[HISS] a Si dangling bond (backed by two Si and one O) with Al in place of the Si near the interface of SiO2 on Si0.75Ge0.25(001) strained to Si, 0.8 Å into the Si0.75Ge0.25 from interface 2 (remark: one site in one model; a hybrid's energy for a metal is a doubtful reference; not checked against measurements): passivation reaction energy (negative if exothermic) exchanging atoms with fcc Al and Si (Fermi level at mid-gap of Si0.75Ge0.25) = -1.31 eV